Computed values

Calculations on Ta$_{3}$Mn (Immm, #71) with r2SCAN yield an ε″ (interband, 0.5 eV) of 29, an ε″ (interband, 0.75 eV) of 32, an ε″ (interband, 1 eV) of 35, an ε″ (interband, 1.25 eV) of 40, an ε″ (interband, 1.5 eV) of 38 and an ε″ (interband, 2 eV) of 30.